DFT results

- N on Si's site with added H near the interface of SiO2 on Si(001) (model 3), 3.9 Å into the Si from interface 1: r2SCAN meta-GGA (remark: one site in one model; not checked against measurements) binding energy (positive = bound) relative to interstitial H located 8.3 Å into the Si, with the Fermi level at the Si valence band maximum 2.00 eV, binding energy relative to interstitial H at a depth of 8.3 Å in the Si (positive if bound) with the Fermi level at Si midgap 2.38 eV, BE vs. interstitial H at depth 8.3 Å in Si (E_F at Si CB edge, positive = bound) 2.01 eV